PBEsol on r²SCAN+rVV10 geometries run on free-standing (010) slab of polar orthorhombic (Pca21) ZrO2 with 6 cation layers, polar axis along c, under +1.5% biaxial strain, clean surfaces (remark: not checked against measurements; it may have no barrier to the lower form; only metastable) finished: E_surf (mean of both faces, relative to the equally strained crystal) = 1.63 J m⁻², total energy referenced to the zero-strain bulk monoclinic phase (space group P21/c) = 543.3 meV per cation, unsigned vacuum potential jump ΔV_vac between opposite faces = 0.00 eV
PBEsol on r²SCAN+rVV10 geometries run on a free-standing (100) film of 6 cation layers cut from monoclinic (P21/c) HfO2, with 2 HCl taken up on each face per 27 Å² cell (remark: not checked against measurements) finished: E_surf (mean of both faces, relative to the crystal and free HCl at 0 K) = -0.16 J m⁻², E_rel w.r.t. monoclinic P21/c bulk and HCl(g) at 0 K = -46.3 meV per cation, E_ads per HCl on the clean slab (negative if exothermic) = -1.680 eV
HSE06 on r²SCAN+rVV10 geometries run on free-standing (010) slab of polar orthorhombic (Pca21) Hf0.5Zr0.5O2 with 6 cation layers, polar axis: c, ordering: alternate Hf/Zr planes, surface substitution: O → NH, count on each face: 2 per 27 Å² cell (remark: not checked against measurements) finished: E_surf (mean of both faces, relative to the crystal and free NH3 and H2O at 0 K) = 2.83 J m⁻², E_rel w.r.t. bulk monoclinic P21/c, NH3(g) and H2O(g) at 0 K = 847.0 meV per cation, total energy of the corresponding bulk phase relative to the bulk m-phase (P21/c) = 66.5 meV per cation, E_sub per O replaced by NH (referenced to the clean slab, NH3 consumed, H2O formed, negative if favored) = 0.826 eV
optB88-vdW//rev-vdW-DF2 run on VAl3(1 1 0) slab (space group #139), outer planes as cut: AlV/Al2/AlV/Al2 at depths of 0.0/1.3/2.7/4.0 Å, axes: 3.8 × 3.8 × 8.3 Å (remark: not checked against measurements) finished: E_surf (at mid-range chemical potentials) = 2.39 J m⁻²
LDA on r²SCAN+rVV10 geometries run on 13-cation-layer unsupported (110) slab of anatase TiO2 (space group I41/amd), bare surfaces (remark: not checked against measurements) finished: E_surf (mean of both faces) = 1.43 J m⁻², unsigned vacuum potential jump ΔV_vac between opposite faces = 0.01 eV
LDA on r²SCAN+rVV10 geometries run on unsupported slab model of β-Ga2O3(-201) built from 6 cation layers of the C2/m crystal, orientation referred to a 12.2 Å × 3.0 Å × 5.8 Å cell, 2×1 periodic cell, after adsorption of 2 NH3 per 45 Å² on each face (remark: not checked against measurements) finished: E_surf (mean of both faces, relative to the crystal and free NH3 at 0 K) = 0.06 J m⁻², energy relative to the bulk β (C2/m) phase and free NH3 at 0 K = 13.1 meV per cation, E_ads per NH3 on the clean slab (negative if exothermic) = -1.426 eV